First-principles data

Within r²SCAN on r²SCAN+rVV10 geometries, a Ru atom (in C10H9Ru; bonded to 8 C, and to 3 Ru of the surface) of reacted RuCp2 (split into C10H9Ru (on Ru) and H (on Ru)) on clean Ru(0001) surface (surface coverage 0.99 nm⁻²) (remark: other products may be lower) is found to have a Bader effective charge of ruthenium in the ground state of 0.47 e, an atoms-in-molecules (AIM) charge on Ru with the core vacancy present and its charge counted of 0.15 e and an extra electrons in the adsorbate's Bader volumes with the core hole relative to the ground state (overestimate of charge transfer) of 1.00.